Calculated properties

According to r2SCAN, Mn substituted on the Co site at the CoSi₂ (fluorite) Σ9 (221)[11̄0] symmetric tilt boundary (with 2.36 solute atoms per square nanometre) (remark: a lower, rearranged form isn't counted) has a nearest-neighbor Mn-Si distance (shortest) of 2.32 Å, a nearest-neighbor Mn-Co distance (shortest) of 2.66 Å, a Bader charge of the Mn solute of 0.05 e and an expansion normal to the boundary relative to the clean boundary of 0.03 Å.